{"formula": "amorphous InGaZnO4", "case": "interstitial H (charge 0; as H on metal; nearest metals Zn at 1.7 Å, Zn at 2.0 Å, Ga at 2.7 Å, Zn at 2.9 Å and In at 3.2 Å)", "xc": "r2SCAN meta-GGA", "remark": "not checked against measurements; a learned potential made the glass; this form is never the stable one in HSE06", "In, Ga and H hyperfine-induced ESR width (SD of the full spectrum about its centre) [mT]": 16.5, "square root of the second central moment of the full EPR spectrum due to In, Ga and H hyperfine interactions without the nucleus contributing most [mT]": 4.7, "spin participation ratio (as a fraction of a cell of about 170 atoms)": 0.036}